{"compound": "Si substituting for Ni at the (111) twin boundary in MnP-type NiSi", "system": "2.63 solute atoms per nm²", "method": "r²SCAN + Landauer transport", "remark": "this method missed its lab check on pure metals' clean boundaries; may not be converged", "specific resistance added to the clean boundary's [fΩ m²]": 0.13, "specific resistance [fΩ m²]": 1.69, "mean electron reflection probability [%]": 50.8, "Landauer conductance per area [×10¹⁵ S/m²]": 0.3012}
{"compound": "Mn impurity at the bcc Mo Σ5 (310)[001] symmetric tilt GB", "system": "substituted for Mo, areal solute concentration 1.27 atoms/nm²", "method": "PBEsol + Landauer transport", "remark": "the same calculation in r2SCAN missed its lab check on pure metals' clean boundaries; the functionals differ widely on the added resistance; what a magnetic solute adds depends strongly on the functional; the functionals differ on the solute's moment; may not be converged", "specific resistance added to the clean boundary's [fΩ m²]": 0.047, "specific resistance [fΩ m²]": 0.685, "mean electron reflection probability [%]": 46.4, "Landauer conductance per area [×10¹⁵ S/m²]": 0.6779}
{"compound": "Ir-on-Al point defect in the 52.2° asymmetric (3 -4 0)//(2 -11 10) Σ75 grain boundary of IrAl (CsCl structure)", "system": "areal antisite concentration of 1.49 nm⁻², lowest-energy geometry obtained", "method": "r²SCAN + Landauer transport", "remark": "this method missed its lab check on pure metals' clean boundaries; includes any change in the boundary's own structure; a lower structure may exist; may not be converged", "specific resistance added to the clean boundary's [fΩ m²]": -0.83}
{"compound": "carbon at the Σ5 [001](210) symmetrical tilt grain boundary in fcc copper", "system": "interstitial segregant, 3.5 atoms/nm² of boundary", "method": "r²SCAN + Landauer transport", "remark": "this method missed its lab check on pure metals' clean boundaries", "specific resistance added to the clean boundary's [fΩ m²]": 0.264, "specific resistance [fΩ m²]": 0.406, "mean electron reflection probability [%]": 32.0, "Landauer conductance per area [×10¹⁵ S/m²]": 0.7874}
{"compound": "molybdenum at the Σ5 [001](310) symmetrical tilt grain boundary in fcc iridium", "system": "substituted for Ir, areal solute concentration 4.28 atoms/nm²", "method": "PBEsol with spin–orbit coupling + Landauer transport", "remark": "the same calculation in r2SCAN missed its lab check on pure metals' clean boundaries; may not be converged", "specific resistance added to the clean boundary's [fΩ m²]": 0.17, "specific resistance [fΩ m²]": 0.996, "mean electron reflection probability [%]": 66.0, "Landauer conductance per area [×10¹⁵ S/m²]": 0.6627}
{"compound": "O at the Σ3 (111)[1-10] symmetric tilt grain boundary (coherent twin) in fcc Al", "system": "interstitial, 2.89 solute atoms per nm²", "method": "PBEsol + Landauer transport", "remark": "the same calculation in r2SCAN missed its lab check on pure metals' clean boundaries; the solute hardly binds there; the solute's site lies off the boundary plane; may not be converged", "specific resistance added to the clean boundary's [fΩ m²]": 0.126, "specific resistance [fΩ m²]": 0.258, "mean electron reflection probability [%]": 27.5, "Landauer conductance per area [×10¹⁵ S/m²]": 1.068}
{"compound": "P at the Σ3(111)[1-10] symmetric tilt CTB of fcc Rh", "system": "substituted for Rh, areal solute concentration 1.33 atoms/nm²", "method": "r²SCAN + Landauer transport", "remark": "this method missed its lab check on pure metals' clean boundaries; may not be converged", "specific resistance added to the clean boundary's [fΩ m²]": 0.0823, "specific resistance [fΩ m²]": 0.156, "mean electron reflection probability [%]": 25.7, "Landauer conductance per area [×10¹⁵ S/m²]": 1.645}
{"compound": "C_i at the θ-CuAl2 (101)[010] STGB", "system": "solute coverage of 4.34 nm⁻²", "method": "LAK + Landauer transport", "remark": "the same calculation in r2SCAN missed its lab check on pure metals' clean boundaries; a lower structure of the clean boundary exists", "specific resistance added to the clean boundary's [fΩ m²]": 0.473, "specific resistance [fΩ m²]": 1.15, "mean electron reflection probability [%]": 52.4, "Landauer conductance per area [×10¹⁵ S/m²]": 0.4552}
{"compound": "interstitial N at the (10 -6 -4 1)/(8 -6 -2 -9) asymmetric grain boundary (70°) of hcp Ru", "system": "position 1 in the MLIP stability order of 130 sites (most stable = 1), coverage of 0.99 solute atoms per nm²", "method": "PBEsol + Landauer transport", "remark": "the same calculation in r2SCAN missed its lab check on pure metals' clean boundaries", "specific resistance added to the clean boundary's [fΩ m²]": -0.028, "specific resistance [fΩ m²]": 0.734, "mean electron reflection probability (incident from the (10 -6 -4 1) grain) [%]": 50.6, "mean electron reflection probability (incident from the (8 -6 -2 -9) grain) [%]": 56.5, "Landauer conductance per area [×10¹⁵ S/m²]": 0.7295}
{"compound": "S substituting for Si at the Σ3 (112)[1-10] symmetric tilt grain boundary in fluorite CoSi2", "system": "solute coverage of 0.96 nm⁻²", "method": "LAK + Landauer transport", "remark": "the same calculation in r2SCAN missed its lab check on pure metals' clean boundaries; may not be converged", "specific resistance added to the clean boundary's [fΩ m²]": -0.29, "specific resistance [fΩ m²]": 1.51, "mean electron reflection probability [%]": 54.9, "Landauer conductance per area [×10¹⁵ S/m²]": 0.3632}
{"compound": "Ni substituting for Al at the Σ3 (112)[1-10] symmetric tilt grain boundary in CsCl-type NiAl", "system": "1.24 solute atoms per nm²", "method": "r²SCAN + Landauer transport", "remark": "this method missed its lab check on pure metals' clean boundaries; may not be converged", "specific resistance added to the clean boundary's [fΩ m²]": 0.062, "specific resistance [fΩ m²]": 0.353, "mean electron reflection probability [%]": 27.0, "Landauer conductance per area [×10¹⁵ S/m²]": 0.7646}
{"compound": "interstitial H at the (101) twin boundary in C54 TiSi2", "system": "1.24 solute atoms per nm², with a the shortest axis and c the longest", "method": "r²SCAN + Landauer transport", "remark": "this method missed its lab check on pure metals' clean boundaries; the solute hardly binds there; the solute's site lies off the boundary plane; may not be converged", "specific resistance added to the clean boundary's [fΩ m²]": 0.1, "specific resistance [fΩ m²]": 1.08, "mean electron reflection probability [%]": 41.0, "Landauer conductance per area [×10¹⁵ S/m²]": 0.3794}
{"compound": "interstitial N at the Σ11 (113)[1-10] symmetric tilt grain boundary in L12 Al3Sc", "system": "solute coverage of 0.9 nm⁻²", "method": "PBEsol + Landauer transport", "remark": "the same calculation in r2SCAN missed its lab check on pure metals' clean boundaries; may not be converged", "specific resistance added to the clean boundary's [fΩ m²]": 0.13, "specific resistance [fΩ m²]": 1.84, "mean electron reflection probability [%]": 51.5, "Landauer conductance per area [×10¹⁵ S/m²]": 0.2791}
{"compound": "interstitial boron impurity at a Σ5 [001](210) symmetric tilt boundary in RuAl (CsCl structure)", "system": "solute coverage of 2.51 nm⁻²", "method": "r²SCAN + Landauer transport", "remark": "this method missed its lab check on pure metals' clean boundaries; the solute changed the boundary's structure; may not be converged", "specific resistance added to the clean boundary's [fΩ m²]": -0.18, "specific resistance [fΩ m²]": 1.63, "mean electron reflection probability [%]": 68.5, "Landauer conductance per area [×10¹⁵ S/m²]": 0.4213}